ZnO (space group P63mc) doped with 1.2×10²¹ cm⁻³ V (2.78% of the Zn sublattice), periodic charge-neutral doping, pristine r2SCAN lattice constants, SOC not included / r²SCAN (remark: not checked against measurements) / band center of the lowest majority-spin V d-derived CB state above the valence-band maximum: 1.40 eV / bottom of the lowest majority-spin V d level in the conduction band, above the valence band edge: 1.38 eV / top of the lowest V d level in the majority-spin channel of the conduction band above the valence band maximum: 1.42 eV / occupation of the lowest conduction-band V d level in the majority spin channel: 100 % / V site-projected fraction of the lowest majority-channel V d-like CB state: 81 %
amorphous In-Ga-Zn oxide (In:Ga:Zn = 2:1:1), Ga atom (with a share of the trapped electrons; neighbours O at 1.90, 1.91 and 1.96 Å; nearest metal In at 2.80 Å; 1.46 Å from the defect) at an O vacancy holding one H (charge -1; as H on metal; the missing O was bonded to 1 In, 1 Ga and 1 Zn; nearest metals Ga at 1.5 Å, In at 1.8 Å, Zn at 2.1 Å, In at 3.6 Å and In at 3.6 Å) / r2SCAN ΔSCF (remark: not checked against measurements; a learned potential made the glass; it may ionize in a larger cell; metals trap two of the electrons, and in HSE06 such forms are almost never as stable as charge +1; without the cell's charged background, about 0.2 eV higher per unit of positive charge) / E_B(Ga 2p) − ⟨E_B(Ga 2p, defect-free film)⟩: -0.70 eV